Simulation summary

1. In7AsP6 (Cmc21), interstitial H: r2SCAN+rVV10, against HSE06's band edges donor level below the CBM 0.26 eV, defect acceptor level above the valence band edge 0.91 eV, distance of the deepest charge transition level from the closer band edge 0.26 eV, H⁺ interstitial formation energy at the valence band edge 1.13 eV
2. Bi4Ti3O12 (Pc), interstitial Na: r2SCAN, against HSE06's band edges donor level below the CBM 0.31 eV, distance of the deepest charge transition level from the closer band edge 0.31 eV